First-principles data

According to r²SCAN with HSE06 band edges, a phosphorus atom occupying a lead lattice site in tetragonal lead titanate (remark: the host's gap is unsure; this method missed its lab check) has a (3+/+) charge transition level above the VBM of 1.36 eV and a (3+/+) charge transition level below the CBM of 1.69 eV.
At the r²SCAN+rVV10 level, a loss peak (mostly the O-H stretch of weakly hydrogen-bonded OH bonded to Si) in the infrared difference spectrum (after less before, reacting groups only, field normal to the surface, 20 cm-1 line width) of the step O-H* + Mo(NtBu)2(NMe2)2 → O-Mo(NtBu)2(NMe2)* + HNMe2 on α-cristobalite SiO2(101) with 4.9 single silanols per nm² (1.6 nm² cell) (remark: not checked against measurements; the product may have lower forms) shows a magnitude of the negative IR difference peak per cell, as the intensity of one line of equal height of 35 km/mol.